compound & symmetry & case & method & result \\
\hline
CuGeAsTe & P21/c & - & r²SCAN+rVV10 & median-to-maximum ratio of the plasma frequencies along the three principal axes 0.69; solar absorptance of a flat surface 60 %; visible light transmittance of a film 10 nm thick 51 %; −Re(ε)/Im(ε) at a wavelength of 1064 nm 0.32; power reflection coefficient at 1064 nm 49 %; polarization contrast in reflectance at 1064 nm 56 points \\
TiNbB4 & P6/mmm, #191 & - & DFT-r2SCAN & bulk modulus B 278 GPa \\
LiGaTi2O6 & C2/m, #12 & - & DFT-PBEsol & calculated lowest direct bandgap 3.05 eV \\
Mg7Sn2Sb2 & R-3m, #166 & - & r²SCAN+rVV10 & shear elastic modulus 24 GPa; elastic modulus (E) 62 GPa \\
BiAsO3 & P2_13, #198 & - & G₀W₀@r²SCAN (with r²SCAN's spin-orbit coupling added) & calculated minimum direct band gap (G0W0+SOC) 4.46 eV; calculated ΔE_g (direct minus fundamental, SOC-corrected G0W0) 0.00 eV \\
Mg2CoGaGe2 & P-4m2, #115 & - & DFT-r2SCAN & ΔH_f -0.10 eV/atom \\
Cu3AsS3 & P2_13, #198 & temperature: 300 & Boltzmann equation in PET-MAD, on a structure that the potential relaxed and DFT didn't & phonon ⟨Γ/ω⟩ at room temperature (MLIP, BTE) 12.85 % \\
SrLa2O4 & Fd-3m, #227 & - & DFT-HSE06 & a-axis lattice thermal conductivity at room temperature (BTE, HSE06) 7.82 W/m·K; lattice contribution to the thermal conductivity along b at room temperature (Boltzmann transport, HSE06 hybrid functional) 7.82 W/m·K; HSE06 lattice thermal conductivity κ_lat in the c direction at room temperature from the phonon Boltzmann equation 7.82 W/m·K; phonon mean free path at which the normalized cumulative κ_L reaches 0.5 (BTE with HSE06, T = 300 K) 95.8 nm; directionally averaged lattice thermal conductivity κ_L of the isotopically pure crystal at room temperature from the HSE06 phonon BTE 7.83 W/m·K; fraction of the scattering of heat-carrying phonons arising from four-phonon (4ph) processes in an HSE06 Boltzmann transport calculation at room temperature 4.8 % \\